Simulation summary

monoclinic La₆P₅S(010) surface [C2/m] (18.9 Å thin film) was studied in optB88-vdW, where its work function equals 2.89 eV.